{"compound": "monoclinic Pd3Pt2NiGe3", "space_group": "Pm", "system": "Si at the Pt position (4-fold site), 1 in 8", "method": "PBEsol", "DOS near E_F (about ±0.4 eV) [states/eV per atom]": 0.270}